Relaxed structures from a DFT study of these cases:
- the reaction [C2H6ClSi]* + Hf(NMe2)4 → NMe2* + [C2H6ClSi]Hf(NMe2)3* (Hf(NMe2)4 = tetrakis(dimethylamido)hafnium) at a full inhibitor layer of chlorotrimethylsilane (bound by SiMe3Cl → SiC3H8Cl* + ½ H2; 2.5 per nm²) on bare Ru(0001)
- the reaction Hf(NMe2)4 → C8H23HfN4* + H* (by C-H scission; Hf(NMe2)4 = tetrakis(dimethylamido)hafnium) at a full inhibitor layer of chlorotrimethylsilane (bound by SiMe3Cl → SiC3H8Cl* + ½ H2; 2.5 per nm²) on bare Ru(0001)
- the reaction Hf(NMe2)4 → Hf(NMe2)3* + NMe2* (Hf(NMe2)4 = tetrakis(dimethylamido)hafnium) at a full inhibitor layer of chlorotrimethylsilane (bound by SiMe3Cl → SiC3H8Cl* + ½ H2; 2.5 per nm²) on bare Ru(0001)
- tetrakis(dimethylamido)hafnium adsorbed on a full inhibitor layer of chlorotrimethylsilane (bound by SiMe3Cl → SiC3H8Cl* + ½ H2; 2.5 per nm²), less one molecule per cell, on bare Ru(0001)
- the reaction Hf(NMe2)4 → C8H23HfN4* + H* (by C-H scission; Hf(NMe2)4 = tetrakis(dimethylamido)hafnium) at a full inhibitor layer of chlorotrimethylsilane (bound by SiMe3Cl → SiC3H8Cl* + ½ H2; 2.5 per nm²), less one molecule per cell, on bare Ru(0001)
- the reaction Hf(NMe2)4 → Hf(NMe2)3* + NMe2* (Hf(NMe2)4 = tetrakis(dimethylamido)hafnium) at a full inhibitor layer of chlorotrimethylsilane (bound by SiMe3Cl → SiC3H8Cl* + ½ H2; 2.5 per nm²), less one molecule per cell, on bare Ru(0001)
- the reaction [Cl]* + Hf(NMe2)4 → NMe2* + [Cl]Hf(NMe2)3 (Hf(NMe2)4 = tetrakis(dimethylamido)hafnium) at a full inhibitor layer of chlorotrimethylsilane (bound by SiMe3Cl → SiC3H8Cl* + ½ H2; 2.5 per nm²), less one molecule per cell, on bare Ru(0001)

They can include metastable forms and reference structures, such as a clean host or a free molecule. Learned potentials proposed many of the starting structures, and made any amorphous part.

A slab (C9Cl3H24Ru100Si3), relaxed in r2SCAN+rVV10 with the first 50 atoms held:
139
Lattice="13.485 0 0 -6.7425 11.6784 0 0 0 25" pbc="T T F"
Ru 0 1.557 6
Ru 2.697 1.557 6
Ru 5.394 1.557 6
Ru 8.091 1.557 6
Ru 10.788 1.557 6
Ru -1.349 3.893 6
Ru 1.348 3.893 6
Ru 4.045 3.893 6
Ru 6.742 3.893 6
Ru 9.439 3.893 6
Ru -2.697 6.229 6
Ru 0 6.229 6
Ru 2.697 6.229 6
Ru 5.394 6.229 6
Ru 8.091 6.229 6
Ru -4.046 8.564 6
Ru -1.349 8.564 6
Ru 1.348 8.564 6
Ru 4.045 8.564 6
Ru 6.742 8.564 6
Ru -5.394 10.9 6
Ru -2.697 10.9 6
Ru 0 10.9 6
Ru 2.697 10.9 6
Ru 5.394 10.9 6
Ru 1.348 0.779 8.126
Ru 4.045 0.779 8.126
Ru 6.742 0.779 8.126
Ru 9.439 0.779 8.126
Ru 12.136 0.779 8.126
Ru 0 3.114 8.126
Ru 2.697 3.114 8.126
Ru 5.394 3.114 8.126
Ru 8.091 3.114 8.126
Ru 10.788 3.114 8.126
Ru -1.349 5.45 8.126
Ru 1.348 5.45 8.126
Ru 4.045 5.45 8.126
Ru 6.742 5.45 8.126
Ru 9.439 5.45 8.126
Ru -2.697 7.786 8.126
Ru 0 7.786 8.126
Ru 2.697 7.786 8.126
Ru 5.394 7.786 8.126
Ru 8.091 7.786 8.126
Ru -4.046 10.121 8.126
Ru -1.349 10.121 8.126
Ru 1.348 10.121 8.126
Ru 4.045 10.121 8.126
Ru 6.742 10.121 8.126
Ru -0.007 1.572 10.202
Ru 5.38 1.562 10.229
Ru 8.084 1.566 10.246
Ru -1.347 3.888 10.235
Ru 1.345 3.877 10.229
Ru 0 6.236 10.24
Ru 2.712 6.239 10.247
Ru -1.345 8.56 10.238
Ru -2.69 10.907 10.248
Ru 2.706 10.903 10.248
Ru 2.708 1.547 10.257
Ru 10.806 1.547 10.281
Ru 4.058 3.896 10.256
Ru 6.74 3.896 10.252
Ru 9.436 3.893 10.253
Ru -2.7 6.23 10.258
Ru 5.404 6.233 10.254
Ru 8.092 6.226 10.25
Ru 1.351 8.549 10.266
Ru -4.046 8.558 10.254
Ru 4.05 8.567 10.266
Ru 6.741 8.56 10.258
Ru -5.4 10.898 10.259
Ru -0.008 10.903 10.254
Ru 5.397 10.916 10.275
Ru 6.762 0.749 12.299
Ru 1.396 0.771 12.323
Ru 4.049 0.759 12.292
Ru 9.406 0.811 12.316
Ru -0.019 3.142 12.345
Ru 2.727 3.143 12.301
Ru 5.431 3.091 12.334
Ru 10.763 3.146 12.301
Ru 8.134 3.166 12.282
Ru -1.336 5.388 12.293
Ru 4.042 5.449 12.326
Ru 9.451 5.434 12.298
Ru 6.77 5.476 12.296
Ru -2.713 7.777 12.323
Ru -0.015 7.772 12.34
Ru 2.709 7.785 12.298
Ru 5.415 7.767 12.3
Ru 8.087 7.781 12.302
Ru -4.068 10.138 12.283
Ru -1.368 10.097 12.308
Ru 1.341 10.139 12.284
Ru 6.777 10.064 12.307
Ru 1.38 5.427 12.357
Ru 4.045 10.093 12.352
Ru 12.152 0.768 12.505
C 0.065 1.677 13.761
H 1.077 1.046 14.044
C 2.572 4.704 14.026
C 7.803 0.226 14.099
H 8.821 0.644 14.34
Cl -1.409 8.585 14.278
H 2.553 3.658 14.419
H 3.524 5.201 14.37
H 1.101 10.83 14.414
Si 1.128 5.831 14.645
Si 5.224 11.672 14.707
H -0.073 2.08 14.773
Cl 5.928 2.979 14.82
Cl 3.795 9.964 14.839
H 7.032 9.948 15.011
H -2.257 11.588 14.979
H 2.853 7.526 15.194
H -0.628 4.157 15.266
Si 6.678 1.02 15.375
H 10.412 1.773 15.536
C 1.894 7.23 15.625
C 6.624 10.779 15.6
C -0.184 5.041 15.725
H 1.253 8.113 15.655
C 5.157 0.064 15.829
H -6.032 11.449 15.839
H -0.991 5.762 15.888
C 11.194 1.153 15.978
H -1.319 10.759 16.222
H 11.954 1.828 16.38
H 6.234 10.361 16.532
H 4.618 0.613 16.606
H 8.416 2.207 16.681
H 0.231 4.779 16.704
H 2.077 6.902 16.653
H 10.774 0.59 16.815
C 7.635 1.479 16.905
H 8.114 0.59 17.324
H 6.976 1.906 17.663

A slab (C9Cl3H24Ru100Si3), relaxed in r2SCAN+rVV10 with the first 50 atoms held:
139
Lattice="13.485 0 0 -6.7425 11.6784 0 0 0 25" pbc="T T F"
Ru 0 1.557 6
Ru 2.697 1.557 6
Ru 5.394 1.557 6
Ru 8.091 1.557 6
Ru 10.788 1.557 6
Ru -1.349 3.893 6
Ru 1.348 3.893 6
Ru 4.045 3.893 6
Ru 6.742 3.893 6
Ru 9.439 3.893 6
Ru -2.697 6.229 6
Ru 0 6.229 6
Ru 2.697 6.229 6
Ru 5.394 6.229 6
Ru 8.091 6.229 6
Ru -4.046 8.564 6
Ru -1.349 8.564 6
Ru 1.348 8.564 6
Ru 4.045 8.564 6
Ru 6.742 8.564 6
Ru -5.394 10.9 6
Ru -2.697 10.9 6
Ru 0 10.9 6
Ru 2.697 10.9 6
Ru 5.394 10.9 6
Ru 1.348 0.779 8.126
Ru 4.045 0.779 8.126
Ru 6.742 0.779 8.126
Ru 9.439 0.779 8.126
Ru 12.136 0.779 8.126
Ru 0 3.114 8.126
Ru 2.697 3.114 8.126
Ru 5.394 3.114 8.126
Ru 8.091 3.114 8.126
Ru 10.788 3.114 8.126
Ru -1.349 5.45 8.126
Ru 1.348 5.45 8.126
Ru 4.045 5.45 8.126
Ru 6.742 5.45 8.126
Ru 9.439 5.45 8.126
Ru -2.697 7.786 8.126
Ru 0 7.786 8.126
Ru 2.697 7.786 8.126
Ru 5.394 7.786 8.126
Ru 8.091 7.786 8.126
Ru -4.046 10.121 8.126
Ru -1.349 10.121 8.126
Ru 1.348 10.121 8.126
Ru 4.045 10.121 8.126
Ru 6.742 10.121 8.126
Ru -0.006 1.571 10.202
Ru 5.38 1.561 10.229
Ru 8.084 1.565 10.243
Ru -1.347 3.889 10.236
Ru 1.344 3.877 10.228
Ru 0 6.236 10.24
Ru 2.713 6.24 10.249
Ru -1.344 8.56 10.239
Ru -2.69 10.909 10.248
Ru 2.707 10.903 10.247
Ru 2.708 1.546 10.256
Ru 10.806 1.548 10.279
Ru 4.058 3.897 10.257
Ru 6.738 3.896 10.252
Ru 9.436 3.895 10.253
Ru -2.701 6.23 10.259
Ru 5.404 6.234 10.253
Ru 8.092 6.225 10.252
Ru 1.352 8.549 10.265
Ru -4.047 8.557 10.253
Ru 4.049 8.567 10.266
Ru 6.741 8.56 10.258
Ru -5.399 10.899 10.259
Ru -0.009 10.903 10.254
Ru 5.397 10.915 10.273
Ru 1.396 0.772 12.323
Ru 4.048 0.757 12.294
Ru 6.768 0.751 12.299
Ru 9.406 0.814 12.312
Ru -0.019 3.141 12.343
Ru 2.724 3.141 12.3
Ru 5.432 3.09 12.335
Ru 10.764 3.148 12.303
Ru 8.133 3.164 12.283
Ru -1.335 5.389 12.294
Ru 4.041 5.45 12.328
Ru 9.453 5.433 12.301
Ru 6.77 5.476 12.296
Ru -2.712 7.778 12.324
Ru -0.012 7.773 12.342
Ru 2.71 7.786 12.298
Ru 5.415 7.766 12.301
Ru 8.086 7.781 12.303
Ru -4.068 10.137 12.282
Ru -1.368 10.1 12.311
Ru 1.342 10.139 12.281
Ru 6.777 10.065 12.308
Ru 1.377 5.426 12.357
Ru 4.044 10.094 12.351
Ru 12.155 0.767 12.501
C 0.062 1.68 13.763
H 1.073 1.059 14.048
C 2.578 4.705 14.02
C 7.801 0.248 14.108
H 8.819 0.668 14.341
Cl -1.403 8.584 14.276
H 2.557 3.66 14.416
H 3.527 5.207 14.365
H 1.1 10.853 14.422
Si 1.133 5.834 14.645
Si 5.222 11.666 14.7
H -0.086 2.086 14.772
Cl 5.871 2.974 14.819
Cl 3.789 9.961 14.834
H 6.993 9.902 15.008
H -2.229 11.536 15.018
H 2.863 7.524 15.197
H -0.652 4.185 15.269
Si 6.675 1.036 15.385
H 10.56 1.901 15.499
C 1.905 7.224 15.629
C 6.618 10.756 15.584
C -0.186 5.059 15.725
H 1.263 8.106 15.668
H -6.018 11.411 15.787
C 5.182 0.049 15.861
H -0.977 5.796 15.898
C 11.211 1.162 15.97
H -1.26 10.759 16.269
H 12.007 1.703 16.489
H 6.24 10.369 16.535
H 4.629 0.591 16.632
H 10.643 0.611 16.723
H 8.428 2.252 16.654
H 0.233 4.788 16.7
H 2.09 6.887 16.655
C 7.635 1.543 16.898
H 8.097 0.662 17.352
H 6.977 2.005 17.637

A slab (C17Cl3H48HfN4Ru100Si3), relaxed in r2SCAN+rVV10 with the first 50 atoms held:
176
Lattice="13.485 0 0 -6.7425 11.6784 0 0 0 27.5" pbc="T T F"
Ru 0 1.557 6
Ru 2.697 1.557 6
Ru 5.394 1.557 6
Ru 8.091 1.557 6
Ru 10.788 1.557 6
Ru -1.349 3.893 6
Ru 1.348 3.893 6
Ru 4.045 3.893 6
Ru 6.742 3.893 6
Ru 9.439 3.893 6
Ru -2.697 6.229 6
Ru 0 6.229 6
Ru 2.697 6.229 6
Ru 5.394 6.229 6
Ru 8.091 6.229 6
Ru -4.046 8.564 6
Ru -1.349 8.564 6
Ru 1.348 8.564 6
Ru 4.045 8.564 6
Ru 6.742 8.564 6
Ru -5.394 10.9 6
Ru -2.697 10.9 6
Ru 0 10.9 6
Ru 2.697 10.9 6
Ru 5.394 10.9 6
Ru 1.348 0.779 8.126
Ru 4.045 0.779 8.126
Ru 6.742 0.779 8.126
Ru 9.439 0.779 8.126
Ru 12.136 0.779 8.126
Ru 0 3.114 8.126
Ru 2.697 3.114 8.126
Ru 5.394 3.114 8.126
Ru 8.091 3.114 8.126
Ru 10.788 3.114 8.126
Ru -1.349 5.45 8.126
Ru 1.348 5.45 8.126
Ru 4.045 5.45 8.126
Ru 6.742 5.45 8.126
Ru 9.439 5.45 8.126
Ru -2.697 7.786 8.126
Ru 0 7.786 8.126
Ru 2.697 7.786 8.126
Ru 5.394 7.786 8.126
Ru 8.091 7.786 8.126
Ru -4.046 10.121 8.126
Ru -1.349 10.121 8.126
Ru 1.348 10.121 8.126
Ru 4.045 10.121 8.126
Ru 6.742 10.121 8.126
Ru 5.382 1.547 10.23
Ru -0.01 1.572 10.202
Ru 1.327 3.897 10.215
Ru 6.742 3.898 10.234
Ru 9.445 3.888 10.22
Ru 5.402 6.229 10.239
Ru 8.098 6.244 10.232
Ru -4.039 8.546 10.248
Ru -1.358 8.557 10.239
Ru 1.35 8.562 10.217
Ru 4.048 8.57 10.225
Ru 6.757 8.568 10.226
Ru -5.408 10.887 10.241
Ru 0.004 10.907 10.244
Ru 2.715 1.541 10.261
Ru 8.093 1.549 10.251
Ru 10.802 1.55 10.291
Ru -1.339 3.894 10.273
Ru 4.048 3.893 10.25
Ru -2.69 6.237 10.254
Ru -0.009 6.206 10.3
Ru 2.68 6.227 10.262
Ru -2.696 10.909 10.259
Ru 2.709 10.91 10.258
Ru 5.403 10.917 10.281
Ru 5.396 7.76 12.248
Ru 1.372 0.737 12.293
Ru 6.712 0.804 12.287
Ru 2.709 3.104 12.28
Ru 5.409 3.103 12.289
Ru 10.761 3.148 12.296
Ru 8.113 3.164 12.263
Ru 4.087 5.439 12.334
Ru 6.781 5.44 12.264
Ru 9.396 5.424 12.253
Ru -2.718 7.798 12.313
Ru -0.008 7.798 12.292
Ru 2.724 7.781 12.277
Ru 6.776 10.016 12.331
Ru -4.001 10.142 12.273
Ru -1.345 10.092 12.304
Ru 1.342 10.099 12.264
Ru 4.029 10.087 12.329
Ru 4.08 0.79 12.408
Ru 9.414 0.819 12.361
Ru 8.127 7.815 12.437
Ru 12.121 0.751 12.504
Ru 0.024 3.099 12.457
Ru -1.427 5.443 12.483
Ru 1.35 5.438 12.464
C 0.031 1.509 13.757
C 1.362 3.892 13.794
H 1.078 0.853 13.988
H 2.411 3.291 14.012
H 8.465 1.193 14.133
C 5.288 1.577 14.066
N 7.286 8.899 14.067
H 6.341 1.137 14.2
H 5.484 2.715 14.162
H 4.85 4.899 14.165
Si 2.602 6.488 14.231
H 5.411 7.816 14.245
Cl 0.075 9.406 14.233
Si 10.978 0.277 14.5
H -4.52 10.083 14.538
H 10.775 3.401 14.622
H 8.569 3.731 14.726
N -1.774 5.298 14.728
H -0.09 1.724 14.821
C 4.093 5.418 14.809
Hf -3.555 6.496 14.774
C 6.326 8.095 14.817
Cl 3.725 9.836 14.794
C 9.233 0.924 14.906
H 1.088 3.904 14.856
C -5.387 9.626 15.033
H -1.038 3.382 15.216
C -1.974 3.944 15.236
H 6.79 7.165 15.153
H 0.235 5.434 15.343
H -0.61 6.971 15.259
H -2.514 9.533 15.266
H 6.975 4.124 15.379
H 3.666 4.61 15.404
H 2.608 0.054 15.519
H 8.75 0.156 15.512
H 9.355 1.84 15.486
C -0.716 5.924 15.528
H 4.699 6.051 15.461
H -5.978 10.428 15.491
C 8.051 4.147 15.597
H 5.928 8.654 15.672
Si 4.718 1.284 15.848
H 2.316 1.764 15.827
H -5.011 8.96 15.818
N 8.506 5.494 15.871
C 2.134 7.103 15.96
H 1.306 7.806 15.974
C 2.925 0.905 16.116
H -0.562 10.958 16.082
C 11.792 0.514 16.195
H 12.761 0.018 16.272
H 11.129 3.959 16.27
N -3.019 7.767 16.288
C -2.504 9.112 16.273
H 11.931 1.57 16.437
H 3.015 7.604 16.37
H 8.221 3.485 16.461
H -0.939 5.846 16.6
H 1.908 6.257 16.616
H -1.467 9.125 16.634
C 5.928 0.15 16.684
H 11.126 0.084 16.948
H 6.845 0.719 16.856
H 6.723 5.88 16.934
H -3.084 9.776 16.936
Cl 4.959 3.035 17.001
C 7.812 5.977 17.055
H 2.748 0.699 17.175
H 8.038 7.024 17.251
C -2.878 7.223 17.63
H -3.143 6.164 17.668
H -1.19 11.498 17.654
H 8.079 5.39 17.947
H -1.842 7.326 17.982
H -3.517 7.755 18.35

A slab (C17Cl3H48HfN4Ru100Si3), relaxed in r2SCAN+rVV10 with the first 50 atoms held:
176
Lattice="13.485 0 0 -6.7425 11.6784 0 0 0 27.5" pbc="T T F"
Ru 0 1.557 6
Ru 2.697 1.557 6
Ru 5.394 1.557 6
Ru 8.091 1.557 6
Ru 10.788 1.557 6
Ru -1.349 3.893 6
Ru 1.348 3.893 6
Ru 4.045 3.893 6
Ru 6.742 3.893 6
Ru 9.439 3.893 6
Ru -2.697 6.229 6
Ru 0 6.229 6
Ru 2.697 6.229 6
Ru 5.394 6.229 6
Ru 8.091 6.229 6
Ru -4.046 8.564 6
Ru -1.349 8.564 6
Ru 1.348 8.564 6
Ru 4.045 8.564 6
Ru 6.742 8.564 6
Ru -5.394 10.9 6
Ru -2.697 10.9 6
Ru 0 10.9 6
Ru 2.697 10.9 6
Ru 5.394 10.9 6
Ru 1.348 0.779 8.126
Ru 4.045 0.779 8.126
Ru 6.742 0.779 8.126
Ru 9.439 0.779 8.126
Ru 12.136 0.779 8.126
Ru 0 3.114 8.126
Ru 2.697 3.114 8.126
Ru 5.394 3.114 8.126
Ru 8.091 3.114 8.126
Ru 10.788 3.114 8.126
Ru -1.349 5.45 8.126
Ru 1.348 5.45 8.126
Ru 4.045 5.45 8.126
Ru 6.742 5.45 8.126
Ru 9.439 5.45 8.126
Ru -2.697 7.786 8.126
Ru 0 7.786 8.126
Ru 2.697 7.786 8.126
Ru 5.394 7.786 8.126
Ru 8.091 7.786 8.126
Ru -4.046 10.121 8.126
Ru -1.349 10.121 8.126
Ru 1.348 10.121 8.126
Ru 4.045 10.121 8.126
Ru 6.742 10.121 8.126
Ru -0.003 1.567 10.198
Ru -1.348 3.897 10.214
Ru 1.343 3.884 10.231
Ru 9.439 3.903 10.25
Ru -2.696 6.22 10.232
Ru -0.024 6.23 10.224
Ru 2.708 6.226 10.25
Ru 1.349 8.553 10.246
Ru -2.694 10.886 10.243
Ru 2.704 10.903 10.248
Ru 10.785 1.54 10.267
Ru 2.709 1.559 10.254
Ru 5.402 1.559 10.252
Ru 8.081 1.557 10.255
Ru 4.053 3.893 10.258
Ru 6.742 3.894 10.258
Ru 5.399 6.227 10.257
Ru 8.094 6.223 10.255
Ru -4.053 8.571 10.255
Ru -1.335 8.567 10.263
Ru 4.065 8.565 10.25
Ru 6.734 8.557 10.274
Ru -5.394 10.886 10.27
Ru -0.002 10.902 10.264
Ru 5.389 10.898 10.282
Ru 1.375 0.795 12.295
Ru 4.063 0.786 12.269
Ru 6.796 0.782 12.337
Ru 9.419 0.833 12.324
Ru -0.012 3.087 12.326
Ru 5.411 3.12 12.345
Ru 8.138 3.147 12.283
Ru 10.77 3.138 12.283
Ru 2.692 3.17 12.316
Ru 1.376 5.417 12.29
Ru 9.483 5.418 12.287
Ru 4.051 5.461 12.301
Ru 6.756 5.452 12.285
Ru -2.667 7.734 12.264
Ru -0.005 7.748 12.309
Ru 5.408 7.739 12.3
Ru 8.099 7.739 12.329
Ru 2.72 7.775 12.289
Ru -3.967 10.11 12.347
Ru -1.389 10.119 12.348
Ru 1.326 10.076 12.278
Ru 12.158 0.829 12.407
Ru -1.311 5.415 12.363
Ru 6.779 10.074 12.363
Ru 4.008 10.08 12.458
C 0.019 1.63 13.775
H 1.041 1.004 14.034
N -2.673 10.185 14.063
C 1.992 4.695 14.172
H 7.508 9.634 14.223
Si 5.237 11.124 14.228
H 3.826 0.661 14.268
C 7.681 0.697 14.311
Cl 2.653 9.21 14.286
H 8.808 0.753 14.359
Si 0.121 5.415 14.441
H 1.957 3.643 14.513
H -2.52 8.106 14.522
H 8.731 3.81 14.724
H 2.745 5.253 14.741
H 0.272 7.971 14.74
H 0.696 11.384 14.717
H -0.174 1.915 14.814
C -2.702 11.413 14.845
Cl 5.364 3.024 14.914
Cl 8.266 7.011 14.857
C 6.747 10.131 14.879
C -2.578 9.087 15.02
H -1.155 3.431 15.399
C 0.314 7.069 15.367
H -1.751 11.568 15.365
Si 7.178 2.016 15.5
H 6.279 9.319 15.457
H -6.151 10.789 15.523
H 4.338 6.74 15.611
H -1.672 9.193 15.632
H -3.517 11.378 15.587
H 10.318 0.563 15.743
C 8.434 3.367 15.685
H -3.456 9.08 15.681
C -0.776 4.383 15.762
H 1.272 7.105 15.897
C 4.475 11.642 15.879
H 5.793 5.82 15.979
H 9.343 2.953 16.135
H -1.643 4.978 16.066
H -0.493 7.16 16.1
H 8.06 4.177 16.315
H 11.949 0.568 16.427
C 4.966 6.38 16.439
H 4.223 10.773 16.492
H -0.144 4.223 16.643
H 4.385 5.664 17.036
H 5.997 0.545 17.149
Hf 7.448 7.588 17.091
H 3.68 8.609 17.137
C 6.729 1.353 17.191
H -3.414 6.528 17.347
N 5.459 7.486 17.257
H 7.631 0.958 17.667
H 9.872 4.825 17.731
H 6.479 10.352 17.675
H -5.519 11.307 17.685
H 6.327 2.143 17.829
C 4.382 8.217 17.885
N -5.245 9.225 17.985
C 9.61 5.837 18.065
N 8.17 6.019 18.112
C -6.023 10.441 18.142
H -3.376 10.185 18.183
H -3.361 8.45 18.52
H 4.769 9.052 18.471
H 3.81 7.566 18.561
C -3.952 9.359 18.627
H 7.767 4.023 18.662
H 6.438 5.173 18.929
C 7.522 5.05 18.968
H -3.406 6.006 19.045
H 7.307 10.676 19.205
H -4.055 9.571 19.7
H 7.841 5.162 20.014

A slab (C11Cl2H30NRu100Si3), relaxed in r2SCAN+rVV10 with the first 50 atoms held:
147
Lattice="13.485 0 0 -6.7425 11.6784 0 0 0 27.5" pbc="T T F"
Ru 0 1.557 6
Ru 2.697 1.557 6
Ru 5.394 1.557 6
Ru 8.091 1.557 6
Ru 10.788 1.557 6
Ru -1.349 3.893 6
Ru 1.348 3.893 6
Ru 4.045 3.893 6
Ru 6.742 3.893 6
Ru 9.439 3.893 6
Ru -2.697 6.229 6
Ru 0 6.229 6
Ru 2.697 6.229 6
Ru 5.394 6.229 6
Ru 8.091 6.229 6
Ru -4.046 8.564 6
Ru -1.349 8.564 6
Ru 1.348 8.564 6
Ru 4.045 8.564 6
Ru 6.742 8.564 6
Ru -5.394 10.9 6
Ru -2.697 10.9 6
Ru 0 10.9 6
Ru 2.697 10.9 6
Ru 5.394 10.9 6
Ru 1.348 0.779 8.126
Ru 4.045 0.779 8.126
Ru 6.742 0.779 8.126
Ru 9.439 0.779 8.126
Ru 12.136 0.779 8.126
Ru 0 3.114 8.126
Ru 2.697 3.114 8.126
Ru 5.394 3.114 8.126
Ru 8.091 3.114 8.126
Ru 10.788 3.114 8.126
Ru -1.349 5.45 8.126
Ru 1.348 5.45 8.126
Ru 4.045 5.45 8.126
Ru 6.742 5.45 8.126
Ru 9.439 5.45 8.126
Ru -2.697 7.786 8.126
Ru 0 7.786 8.126
Ru 2.697 7.786 8.126
Ru 5.394 7.786 8.126
Ru 8.091 7.786 8.126
Ru -4.046 10.121 8.126
Ru -1.349 10.121 8.126
Ru 1.348 10.121 8.126
Ru 4.045 10.121 8.126
Ru 6.742 10.121 8.126
Ru -0.008 1.567 10.211
Ru 8.079 1.554 10.25
Ru -1.347 3.892 10.213
Ru 1.331 3.893 10.236
Ru 4.065 3.909 10.249
Ru 9.436 3.896 10.239
Ru -2.704 6.224 10.231
Ru -0.015 6.222 10.234
Ru 2.711 6.222 10.247
Ru 5.405 6.233 10.212
Ru 8.093 6.23 10.249
Ru -4.057 8.572 10.238
Ru 4.064 8.564 10.248
Ru -2.689 10.886 10.24
Ru 2.706 10.903 10.25
Ru 10.786 1.54 10.266
Ru 2.702 1.552 10.252
Ru 5.398 1.556 10.251
Ru 6.744 3.896 10.252
Ru 1.338 8.543 10.258
Ru -1.342 8.567 10.266
Ru 6.733 8.565 10.259
Ru -5.403 10.896 10.267
Ru -0.008 10.898 10.267
Ru 5.387 10.898 10.282
Ru 1.365 0.802 12.299
Ru 4.064 0.779 12.268
Ru 6.799 0.785 12.337
Ru 9.404 0.826 12.323
Ru 2.725 3.139 12.298
Ru 5.439 3.11 12.344
Ru 10.77 3.145 12.281
Ru 8.132 3.151 12.275
Ru -1.387 5.399 12.332
Ru 4.02 5.433 12.35
Ru 9.443 5.439 12.293
Ru 6.76 5.475 12.285
Ru -2.724 7.736 12.265
Ru 5.422 7.718 12.299
Ru 8.086 7.743 12.284
Ru 2.716 7.785 12.284
Ru -3.987 10.119 12.327
Ru 1.335 10.081 12.272
Ru 12.15 0.82 12.415
Ru -0.021 3.107 12.355
Ru 1.409 5.396 12.412
Ru -0.015 7.758 12.358
Ru -1.416 10.111 12.361
Ru 4.014 10.072 12.449
Ru 6.781 10.061 12.362
C -0.025 1.651 13.795
C 2.765 4.769 13.844
H 0.987 1.057 14.067
H 2.664 3.633 14.131
N -2.766 10.178 14.065
Si -0.048 5.768 14.245
H 7.586 9.679 14.241
Si 5.27 11.078 14.241
H 4.011 0.671 14.272
C 7.8 0.749 14.262
H 8.934 0.834 14.293
Cl 2.672 9.217 14.272
H -0.1 8.444 14.414
H -2.789 8.093 14.517
H 0.857 11.435 14.686
H -0.285 1.959 14.813
H 8.657 4.03 14.82
H 2.952 5.193 14.836
Cl 5.489 3.032 14.926
C 6.795 10.115 14.903
C -2.764 11.402 14.856
C 0.018 7.514 15.016
C -2.909 9.071 15.008
Si 7.308 2.042 15.495
H 0.967 7.61 15.548
H -3.904 9.085 15.473
H 6.412 9.27 15.481
H -1.884 11.436 15.51
H -3.673 11.48 15.469
H 0.448 3.754 15.632
H -6.145 10.803 15.558
C 8.542 3.412 15.717
H -0.804 7.536 15.734
H 10.232 0.312 15.772
C -0.034 4.715 15.814
H -2.153 9.142 15.8
C 4.469 11.529 15.889
H 9.527 2.993 15.951
H -1.06 4.526 16.142
H 11.864 0.555 16.414
H 8.232 4.065 16.538
H 4.361 10.641 16.517
H 0.496 5.225 16.624
H 6.159 0.499 17.089
C 6.892 1.304 17.156
H 7.804 0.886 17.592
H 6.506 2.062 17.841
